Simulation summary

compound; space group; theory; D_calc [g cm⁻³]
Fe3TaSb2O12; Cmmm; r²SCAN+U; 6.50